DFT results

- rhombohedral Zr3B4C [No. 166]: r²SCAN shear modulus G 216 GPa, Young's modulus (Y) 496 GPa
- monoclinic yttrium cobaltite [No. 11]: r2SCAN+U shear modulus G 69 GPa, Young's modulus (Y) 182 GPa
- rhombohedral magnesium indium telluride [No. 166]: r2SCAN+rVV10 shear modulus G 14 GPa, Young's modulus (Y) 36 GPa
- LiMn2Pt5 [Cmmm]: r²SCAN shear modulus G 79 GPa, Young's modulus (Y) 208 GPa
- tetragonal LiLaOTe [No. 129]: r2SCAN+rVV10 shear modulus G 37 GPa, Young's modulus (Y) 91 GPa
- triclinic LiAg16Hg6RuSi8O32 [No. 1]: r²SCAN shear modulus G 20 GPa, Young's modulus (Y) 55 GPa
- trigonal Ca2AgCd3As4 [No. 164]: r²SCAN shear modulus G 26 GPa, Young's modulus (Y) 68 GPa
- monoclinic ZrNbO4 [No. 12]: r²SCAN shear modulus G 50 GPa, Young's modulus (Y) 137 GPa